DFT results

free-standing HfO$_2$ slab (parent phase: monoclinic P21/c, orientation: (001), cation layers: 6), 2×1 cell, bare, 1 Ba_Hf + 1 V_O per 53 Å² cell, dopants in the second cation layer by r2SCAN on r2SCAN+rVV10 geometries (remark: the same calculation in r2SCAN+rVV10 missed its lab check) -> segregation energy of Ba from the film's middle, negative if favorable -1.400 eV per Ba
free-standing ZrO$_2$ slab (parent phase: monoclinic P21/c, orientation: (001), cation layers: 6), 2×1 cell, bare, 1 Ba_Zr + 1 V_O per 54 Å² cell, dopants in the second cation layer by PBEsol on r2SCAN+rVV10 geometries (remark: the same calculation in r2SCAN+rVV10 missed its lab check; includes a lasting rearrangement of the host; the doped film is only metastable with the dopants in the middle) -> segregation energy of Ba from the film's middle, negative if favorable -0.801 eV per Ba